First-principles data

Calculations on ordered Hf₀.₅Zr₀.₅C (P4/mmm) with vdW-DF-cx (remark: doubtful: it includes the strain energy of another functional's geometry) yield an energy of mixing from ZrC and HfC in the Fm-3m structure of 3.001 meV/atom.